With TASK on r2SCAN+rVV10 geometries, we obtain for a shorted capacitor of wurtzite Al0.67Sc0.33N (0001) between Mo(110) electrodes (8 cation planes thick, ordered alloy with zigzag chains of the rarer cation, bcc Mo strained to fit the film, abrupt single-domain model, with Al in place of all the outermost cations at its top interface, polarized away from the top interface) (remark: not checked against measurements) a Δ(E_CBM − EF) at the top interface relative to the stoichiometric termination of -0.03 eV.

Calculations on a shorted capacitor of polar (Pca21) Hf0.5Zr0.5O2 (001) between Ti-ended TiN(111) electrodes (8 cation planes thick, ordered alloy, rock-salt TiN strained to fit the film, abrupt single-domain model, polarization counted from cubic fluorite, with Y in place of all the outermost cations and 1/2 O removed for each outermost cation at its top interface, polarized away from the top interface) with LDA on r2SCAN+rVV10 geometries (remark: not checked against measurements; the film became distorted at an interface; the reference film became distorted at an interface) yield a Δ(E_CBM − EF) at the top interface relative to the stoichiometric termination of 0.81 eV.

Calculations on (0001)-oriented wurtzite Al0.67Sc0.33N between shorted (111)-oriented platinum electrodes (8 cation planes thick, ordered alloy with zigzag chains of the rarer cation, fcc Pt strained to fit the film, abrupt single-domain model, with Hf in place of all the outermost cations at its top interface, polarized toward the top interface) with RPBE on r2SCAN+rVV10 geometries (remark: not checked against measurements) yield a Δ(E_CBM − EF) at the top interface relative to the stoichiometric termination of -1.15 eV.

Calculations on an orthorhombic (Pca2_1) HfO2(001) ferroelectric capacitor with Ti-terminated TiN(111) electrodes at zero bias (8 cation planes thick, rock-salt TiN strained to fit the film, abrupt single-domain model, polarization counted from cubic fluorite, with 1 O removed for each outermost cation at its top interface, polarized away from the top interface) with PBEsol on r2SCAN+rVV10 geometries (remark: not checked against measurements) yield a Δ(E_CBM − EF) at the top interface relative to the stoichiometric termination of 0.16 eV.

Calculations on a shorted capacitor of polar (Pca21) Hf0.5Zr0.5O2 (111) between Ru(0001) electrodes (6 cation planes thick, ordered alloy, hcp Ru strained to fit the film, abrupt single-domain model, polarization counted from cubic fluorite, with Zr in place of all the outermost cations at its top interface, polarized away from the top interface) with r2SCAN+rVV10 (remark: not checked against measurements) yield a Δ(E_CBM − EF) at the top interface relative to the stoichiometric termination of 0.01 eV.

With r2SCAN+rVV10, we obtain for a shorted Hf0.5Zr0.5O2 FeCAP (Pca21 phase, (001) orientation) with RuAl(110) on both sides (8 cation planes thick, ordered alloy, CsCl-type RuAl strained to fit the film, abrupt single-domain model, polarization counted from cubic fluorite, with 1/2 O added and 1/2 H added for each outermost cation at its top interface, polarized toward the top interface) (remark: not checked against measurements) a Δ(E_CBM − EF) at the top interface relative to the stoichiometric termination of 0.16 eV.

With RPBE on r2SCAN+rVV10 geometries, we obtain for a shorted metal-ferroelectric-metal structure of Pca2_1 Hf0.5Zr0.5O2(001) with Mo(110) as top and bottom electrodes (8 cation planes thick, ordered alloy, bcc Mo strained to fit the film, abrupt single-domain model, polarization counted from cubic fluorite, with Mg in place of all the outermost cations and 1 O removed for each outermost cation at its top interface, polarized away from the top interface) (remark: not checked against measurements; the film became distorted at an interface) a Δ(E_CBM − EF) at the top interface relative to the stoichiometric termination of 0.94 eV.

With PBEsol on r2SCAN+rVV10 geometries, we obtain for a shorted parallel-plate capacitor made of (0001)-oriented WZ Al0.67Sc0.33N and (111)-oriented, titanium-terminated TiN electrodes (8 cation planes thick, ordered alloy with zigzag chains of the rarer cation, rock-salt TiN strained to fit the film, single domain, with 1/3 F added for each outermost cation at its top interface, polarized toward the top interface) (remark: not checked against measurements; the electrode is strained by up to 5.6%) a Δ(E_CBM − EF) at the top interface relative to the stoichiometric termination of -0.50 eV.